Calculated properties

1. rutile germanium dioxide in P4_2/mnm, Mn_Ge center, charge 0, spin 3/2, about D2h symmetry, nucleus: Mn with 6 O at 1.88 to 1.91 Å, part of the defect and with the most spin: HSE (remark: transition-metal guests' couplings missed their lab check; the orbital term is left out, and may be large) principal ⁵⁵Mn hyperfine value (smallest in size) -113 MHz, principal ⁵⁵Mn hyperfine value (middle in size) -127 MHz, principal ⁵⁵Mn hyperfine value (largest in size) -132 MHz, core-polarization part of the isotropic ⁵⁵Mn hyperfine coupling -253 MHz
2. β-Si3N4 (0001) with surface densities of 6.0 Si–H and 6.0 NH per square nanometre, one impact of a neutral 50 eV Ar atom, normal incidence, impact parameter 0.10 Å to H (0.6 Å above the top) and 0.53 Å to N (0.2 Å below the top), slab at 0 K: r²SCAN molecular dynamics (remark: not checked against measurements; a longer run might end differently; one trajectory, not a mean) number of the slab's bonds left broken (between the atoms that remain, after relaxing) 4, number of new bonds in the slab (between the atoms that remain, after relaxing) 4